a photodiode's simulation (drift-diffusion, with HSE06's gap and AMSET on r²SCAN's bands) gives HP-Bi2O3 (space group P31c) a photodiode bandwidth of 5.12 GHz, a bandwidth-efficiency product of 2.71 GHz and a saturation current density of 4838.0 A/cm².
r²SCAN+rVV10 predicts that ordered In₀.₅Ga₀.₅As₀.₅P₀.₅ (space group R3m) has a formation energy of -0.40 eV/atom.
r²SCAN predicts that Zn2TiON2 (space group Cmc21) (remark: without LO-TO splitting) has a highest zone-center phonon frequency of 801 cm-1.
HSE06 gives GaSc₂Te (space group Cmcm) a formation energy of -1.00 eV/atom.